Calculated properties

Within DFT (PBEsol), LaNi2O5Y in Pm (remark: doubtful) is found to have a reciprocal of the direction-averaged inverse hole effective mass of 7.333 m₀.
FO7SbTa2 in Cmmm was studied in DFT (r2SCAN), where its reciprocal of the direction-averaged inverse hole effective mass equals 2.176 m₀.